First-principles data

Calculations on MgHgO₂ in R3̄m (-1% uniaxial strain parallel to [11̄00]) with LDA yield a calculated lowest direct bandgap of 2.286 eV.

With r2SCAN, we obtain for CsRbH4N2 in Pm a CBM effective mass of 0.41 mₑ.